Within MACE-MPA-0 (machine-learned potential), rhombohedral Ti₆GaC (No. 148) is found to have a C44 of 34.48 GPa, a Poisson's ratio from the Hill-averaged bulk and shear moduli of 0.346, a longitudinal wave speed cL in a polycrystal of 5.973 km s⁻¹, a transverse wave speed cT in a polycrystalline solid of 2.897 km s⁻¹ and a θD from elastic constants of 389.6 K.
Within PET-OMat-S (machine-learned potential), tetragonal YAgGa₂Al (No. 119) is found to have a C44 of 45.88 GPa, a Poisson's ratio from the Hill-averaged bulk and shear moduli of 0.273, a longitudinal wave speed cL in a polycrystal of 4.680 km s⁻¹, a transverse wave speed cT in a polycrystalline solid of 2.617 km s⁻¹ and a θD from elastic constants of 323.3 K.